compound & system & method & remark & d_min(C_ads-Cu_surf) [angstrom] & largest adsorption-induced change in Ni-C bond length [angstrom] & largest Δd(C-C) on adsorption [angstrom] \\
\hline
Ni(EtCp)2 adsorbed on bare Cu(111) & coverage 0.67 per nm², intact & r2SCAN+rVV10 & at best metastable, as a reacted form is lower in r2SCAN+rVV10 & 2.42 & -0.028 & 0.015 \\